Calculated properties

We ran WC on Hf2ZrGeO8 [Cmmm, no. 65] (remark: doubtful: it includes the strain energy of another functional's geometry) and found that its formation energy is -3.1 eV per atom.
When WCrRuB2 [Pnnm] is calculated with DFT (PBE), the formation energy is -0.4 eV per atom.